Formula & System & Functional & Remark & Result \\
\hline
a 4-atom Zn cluster on hydroxylated monoclinic HfO2(-111), with 2.3 terminal OH and 2.3 bridging OH per nm² & lowest flat-lying form & r2SCAN+rVV10 & - & shortest intracluster Zn–Zn distance 2.54 Å; nearest-neighbour distance to surface O 2.10 Å; Bader charge transfer from the cluster to the support (positive when the cluster loses electrons) 0.34 e; net Hirshfeld spin moment of the cluster 0.0 μ_B; cluster–substrate binding energy excluding the relaxation of the detached cluster (positive = bound) 2.21 eV \\
I adatom on Cp-covered Ir(111) (1.9 Cp nm⁻²) & 1.61 nm² cell & rev-vdW-DF2 & this method missed its lab check on clean surfaces; the layer has a lower arrangement that the search missed & energy of adsorption (negative = exothermic) -2.93 eV \\